Calculated properties

r2SCAN gives IrAg7 in Fm-3m (+3% biaxial strain in the (001) plane) a density of states within about 0.2 eV of the Fermi level of 0.356 states/eV per atom, an energy relative to the unstrained cell of 7.639 meV/atom and a mean in-plane stress, positive in tension of 2.136 GPa.
rVV10 gives delta-Sb2Te (under uniaxial strain of -0.8% in the [1-100] direction) a density of states within about 0.2 eV of the Fermi level of 0.060 states/eV per atom, an energy relative to the unstrained cell of 0.343 meV/atom and a uniaxial stress, positive in tension of -0.368 GPa.
r2SCAN+SOC predicts that Ga4PSb3 in Cm (-2.4% biaxial strain in the (001) plane) has a density of states within about 0.2 eV of the Fermi level of 0.017 states/eV per atom.
OFR2 gives AlB2 in P6/mmm, hexagonal (under uniaxial strain of +1% in the [0001] direction) a density of states within about 0.2 eV of the Fermi level of 0.127 states/eV per atom, an energy relative to the unstrained cell of 0.885 meV/atom and a uniaxial stress, positive in tension of 3.243 GPa.
HSE06 predicts that MnCo2Sn in Fm-3m, cubic (+3% (001) biaxial strain, out-of-plane dimension fixed) has a density of states within about 0.2 eV of the Fermi level of 0.488 states/eV per atom, a spin polarisation near the Fermi level of -58.61 % and a largest spin moment on one atom of 4.194 μB. As measured, unstrained MnCo2Sn (L2_1, Fm-3m) has an ordered moment of 3.6 μB (for Mn).
MS-PBEl predicts that Sc2PN in P4/mmm, tetragonal (P = 4.5 GPa) has a density of states within about 0.2 eV of the Fermi level of 0.063 states/eV per atom.
HSE06 predicts that ZrTi2Mo in P4/mmm, tetragonal has a density of states within about 0.2 eV of the Fermi level of 1.184 states/eV per atom and a mean Fermi velocity of 3.140 10⁵ m/s.
r2SCAN+SOC gives TiZnBi in I4/mmm, tetragonal (shear strain of +5.4% between the [110] and [001] directions) a density of states within about 0.2 eV of the Fermi level of 0.583 states/eV per atom, an energy relative to the unstrained cell of 8.437 meV/atom and a shear stress of 2.455 GPa.
LDA gives AuCu4Sn in F-43m, cubic a density of states within about 0.2 eV of the Fermi level of 0.353 states/eV per atom.
AM05 predicts that NbMo2RuN4 in P3m1, trigonal has a density of states within about 0.2 eV of the Fermi level of 0.524 states/eV per atom.
r2SCAN gives Hf2ZrNbN4 in P-6m2, hexagonal a density of states within about 0.2 eV of the Fermi level of 0.357 states/eV per atom.
optB88-vdW gives Ga2C in P63/mmc, hexagonal a density of states within about 0.2 eV of the Fermi level of 0.106 states/eV per atom.
HSE06 gives TiV2Sb in Ama2 a density of states within about 0.2 eV of the Fermi level of 0.788 states/eV per atom.
rev-vdW-DF2 predicts that HfPt2Se5Te in P3m1 (-2.4% biaxial strain in the (0001) plane, other dimensions held) has a density of states within about 0.2 eV of the Fermi level of 0.113 states/eV per atom.
HSE06 gives Ti2VSi2 in P4/mbm, tetragonal (under uniaxial strain of -0.5% in the [110] direction) a density of states within about 0.2 eV of the Fermi level of 0.344 states/eV per atom, an energy relative to the unstrained cell of 0.326 meV/atom and a uniaxial stress, positive in tension of -1.474 GPa.
r2SCAN predicts that SbTe5 in P2/m, monoclinic ((001) plane strained biaxially by +2%) has a density of states within about 0.2 eV of the Fermi level of 0.446 states/eV per atom, an energy relative to the unstrained cell of 3.067 meV/atom and a mean in-plane stress, positive in tension of 0.759 GPa.
HSE06 gives Y2CuAgSn in Amm2 (at 6 GPa) a density of states within about 0.2 eV of the Fermi level of 0.531 states/eV per atom.
HSE06 gives Hf2V3Ag in R-3m, rhombohedral a density of states within about 0.2 eV of the Fermi level of 0.822 states/eV per atom.
rSCAN predicts that TiAl2 in P6222 has a density of states within about 0.2 eV of the Fermi level of 1.162 states/eV per atom.
r2SCAN predicts that Cu4ZnAl in C2/m, monoclinic (remark: doubtful: it relaxed to a cell whose proportions differ from the given one's by over 8%) has a density of states within about 0.2 eV of the Fermi level of 0.251 states/eV per atom, a shear modulus (Hill average) of 42.35 GPa, a Young's modulus (Hill average) of 115.8 GPa, a Poisson's ratio (Hill average) of 0.367, a longitudinal speed of sound in a polycrystal of 5.061 km/s and a transverse speed of sound in a polycrystal of 2.323 km/s.
optB86b-vdW gives TiMo5 in Cmmm, orthorhombic a density of states within about 0.2 eV of the Fermi level of 0.484 states/eV per atom.
LDA gives PtNi5 in P-6m2, hexagonal ((0001) plane strained biaxially by +1.5%) a density of states within about 0.2 eV of the Fermi level of 1.964 states/eV per atom, a spin polarisation near the Fermi level of -79.57 %, a largest spin moment on one atom of 0.662 μB and a mean in-plane stress, positive in tension of 5.672 GPa.
HSE06 predicts that CdIr2Sn2 in P-3m1, trigonal has a density of states within about 0.2 eV of the Fermi level of 0.304 states/eV per atom.
HSE06 predicts that LuZrTi2P2 in I4mm, tetragonal ((001) plane strained biaxially by -1.5%) has a density of states within about 0.2 eV of the Fermi level of 0.436 states/eV per atom, an energy relative to the unstrained cell of 7.424 meV/atom and a mean in-plane stress, positive in tension of -4.889 GPa.
HSE06 predicts that Cu3Sn4 in C2/m, monoclinic (shear strain of +3.38% between the [100] and [010] directions) has a density of states within about 0.2 eV of the Fermi level of 0.312 states/eV per atom, an energy relative to the unstrained cell of 1.958 meV/atom and a shear stress of 0.952 GPa.
TM gives PdIn in P63/mmc, hexagonal (lattice parameters set to AuIn values) a density of states within about 0.2 eV of the Fermi level of 0.396 states/eV per atom and a mean Fermi velocity of 8.404 10⁵ m/s.
WC predicts that Sc3Ni2Zn in P4/mmm (+1.2% biaxial strain in the (100) plane) has a density of states within about 0.2 eV of the Fermi level of 0.691 states/eV per atom.
WC predicts that CaMg2Ga4 in I4/mmm, tetragonal has a density of states within about 0.2 eV of the Fermi level of 0.465 states/eV per atom.
r2SCAN predicts that W5Pt in Cmmm, orthorhombic has a density of states within about 0.2 eV of the Fermi level of 0.834 states/eV per atom, a shear modulus (Hill average) of 93.40 GPa, a Young's modulus (Hill average) of 254.8 GPa, a Poisson's ratio (Hill average) of 0.364, a longitudinal speed of sound in a polycrystal of 4.732 km/s and a transverse speed of sound in a polycrystal of 2.189 km/s.
HSE12s predicts that SrCaRh4Sn4 in Cmmm has a density of states within about 0.2 eV of the Fermi level of 0.277 states/eV per atom.
vdW-DF-cx predicts that Ge2TeSe6 in C2/m, monoclinic has a density of states within about 0.2 eV of the Fermi level of 0.182 states/eV per atom.
HSE06+D3(BJ) predicts that 3R-NbS2 in R3m, rhombohedral (shear strain of +0.75% between the [11-20] and [1-100] directions) has a density of states within about 0.2 eV of the Fermi level of 0.698 states/eV per atom, a mean Fermi velocity of 3.002 10⁵ m/s, an energy relative to the unstrained cell of 0.214 meV/atom and a shear stress of 0.517 GPa.